Formula, Space group, System, Functional, Remark, Result
PbSnO2, -, "sheet, +1.5% uniaxial strain along a shortest lattice vector", revPBE, doubtful, ionization energy 5.37 eV
1T-SnSSe, -, -, DFT-LDA, -, hole conductivity effective mass (directional harmonic mean) 0.611 m₀; G_VRH 23.21 GPa; Hill-averaged Young's modulus 58.32 GPa; elastic stiffness constant C11 126.2 GPa; elastic stiffness constant C12 34.94 GPa
CaAl2HfO6, Imm2, +1.2% uniaxial strain along [100], HSE06@PBE, -, theoretical band gap E_g 6.05 eV
carbon (C), -, "2D slab, -0.5% in-plane uniaxial strain perpendicular to the shortest lattice vector", PW91, -, work function Φ 4.47 eV